MgCdZn2O4 (space group P2/m) by PBEsol => cell volume per atom 11 Å3/atom
HfO2 (space group P42/nmc), (101) surface, 8.8 Å film by PBEsol => VBM depth below vacuum 6.8 eV